Simulation summary

free-standing HfO2 slab (parent phase: polar orthorhombic Pca21, orientation: (001), cation layers: 8), polar along c, each face carrying 2 H2O per 26 Å² cell, with 1 H⁺ fewer on the positive face and 1 more on the negative face by PBEsol on r2SCAN+rVV10 geometries (remark: not checked against measurements; rough, as the bare film leaves this phase) -> energy change from the bare film (per cell, taking up H2O, negative if favorable) -5.644 eV
free-standing Hf0.5Zr0.5O2 slab (parent phase: polar orthorhombic Pca21, orientation: (101), cation layers: 8), polar axis c, Hf and Zr in alternate planes, in-plane lattice relaxed, with areas as cut, with 1 × (OH⁻ added on the positive face and H⁺ added on the negative face) per 37 Å² cell by HSE06 on r2SCAN+rVV10 geometries (remark: not checked against measurements; rough, as the bare film leaves this phase) -> energy change from the bare film (per pair of charges put on the faces, taking up H2O, negative if favorable) 0.281 eV